[r²SCAN, of the electrons alone, at long wavelengths] Na2Tl2SiSe4 in C2/c: RI = 2.424, birefringence = 0.315